formula & space group & method & remark & ΔE_mix vs. I4/mmm SrGa4 and I4/mmm SrMg4 [meV atom⁻¹] \\
\hline
orthorhombic GaMg3Sr & #63 & PBEsol & doubtful: the cell and its end members may not have kept one structure & -57.44 \\